Calculated properties

Zn2(SO3)(SO4) [P-1], at 300 K by r²SCAN => frequency at 50% cumulative lattice thermal conductivity for 100 nm grains 51 cm-1, frequency at 90% cumulative lattice thermal conductivity for 100 nm grains 267 cm-1
Pr2BC [C2/m] by r²SCAN+rVV10 => average volume per atom 22.4 Å^3/atom
CoBaOS [Cmcm] by HSE => ε∞ 5.05, index of refraction 2.25, birefringence 0.121, below-bandgap Fresnel reflectance 0.147, electronic polarizability 10.5 Å³ per formula unit
CuAu-ordered CuAlSe2 [P-4m2], holes by r²SCAN + SOC => thermopower at 600 K for a doping level of 1e+18 cm⁻³ 640 μV/K, thermopower at 600 K for a doping level of 1e+19 cm⁻³ 444 μV/K, thermopower at 600 K for a doping level of 1e+20 cm⁻³ 258 μV/K, thermopower at 600 K for a doping level of 1e+21 cm⁻³ 112 μV/K
Nd3NiAlS7 [P63], at 300 K by r²SCAN => κ_lat 1.8 W/mK, lattice contribution to thermal conductivity in the isotopically pure limit 1.8 W/mK, lattice thermal conductivity at a grain size of 100 nm 1.3 W/mK, lattice thermal diffusivity αL 1.0 mm²/s, isochoric heat capacity Cv 1.72 MJ/(m³ K), heat-capacity-weighted relative anharmonic linewidth (% of phonon frequency) 2.1
MgAg2CaF6 [P2_1/c] by r²SCAN (remark: without LO-TO splitting) => ω_max(Γ) 458 cm-1
BiSbTe3 [P2/m] by HSE06 + SOC => ni(300 K) 7.9e+17 per cm³, ni(600 K) 9.2e+18 per cm³, ni(900 K) 2.8e+19 per cm³
Sr2Sb2O2S3 [C2/m] by r²SCAN + SOC => thermoelectric power of the undoped crystal along its lowest-resistivity direction at 600 K -634 μV/K, thermoelectric power of the undoped crystal along its lowest-resistivity direction at 900 K -385 μV/K, intrinsic Seebeck coefficient along the second most conductive axis at 600 K 665 μV/K, intrinsic Seebeck coefficient along the second most conductive axis at 900 K 526 μV/K, undoped Seebeck coefficient along the third-best conducting direction at 600 K 538 μV/K, undoped Seebeck coefficient along the third-best conducting direction at 900 K 456 μV/K
AlGaLa2O6 [C2/m] by r²SCAN => electron Fröhlich coupling constant 2.27, electron polaron binding energy 161 meV, polaron mass for electrons 1.1 m₀, mean energy of the longitudinal polar phonons 69 meV
BaAlBO3F2 [P-62c] by r²SCAN => longitudinal piezoelectric e constant maximised over direction 0.13 C/m2, max. longitudinal piezo coefficient d 1.6 pC/N, max. shear d coefficient 3.1 pC/N, hydrostatic piezoelectric strain coefficient (magnitude) 0.0 pC/N, piezoelectric voltage constant g33 maximized over crystal orientation 20.0 mV m/N, maximum thickness-mode electromechanical coupling coefficient k_t² 0.1 %
Na2Sb4O7 [C2/c], at 300 K by r²SCAN => κL,a 1.1 W/mK, lattice thermal conductivity along the b axis 1.3 W/mK, lattice part of the thermal conductivity along c 1.9 W/mK
Ge4SeS3 [P-1] by r²SCAN+rVV10 and r²SCAN => wavenumber of the most intense Raman band 192 cm-1, strongest Raman peak area as % of total spectral area 26, Raman efficiency (strongest line) 13000 ×10⁻⁹ per cm per sr, summed Raman efficiency ΣS_i (all peaks) 50000 ×10⁻⁹ per cm per sr, ⟨ε∞⟩ 11.21
TiCr2O4 [I4_1/amd], at 600 K by r²SCAN+U => median mean free path of heat carriers 5.5 nm, median group speed of heat-conducting phonon modes 3.1 km s⁻¹, median lifetime of the phonons responsible for heat conduction 1.8 ps
ScAlF6 [Fm-3m], electrons by HSE06 + SOC (remark: The electrons are so heavy that they may hop rather than move in bands, which the calculation assumes) => maximum PF/τ at 300 K 17 ×10¹⁰ W/(m K² s), maximum PF/τ at 600 K 14 ×10¹⁰ W/(m K² s), maximum PF/τ at 900 K 11 ×10¹⁰ W/(m K² s)
LaRbS2 [R-3m], at 600 K by r²SCAN+rVV10 => κ_lat 1.6 W/mK, lattice contribution to thermal conductivity in the isotopically pure limit 1.6 W/mK, lattice thermal conductivity at a grain size of 100 nm 1.4 W/mK, lattice thermal diffusivity αL 1.2 mm²/s, isochoric heat capacity Cv 1.35 MJ/(m³ K), heat-capacity-weighted relative anharmonic linewidth (% of phonon frequency) 4.9
RuMg2Er2 [I4/mmm] by r²SCAN => mean force-constant self-term for Er 112 N/m, mean force-constant self-term for Mg 49 N/m, mean force-constant self-term for Ru 123 N/m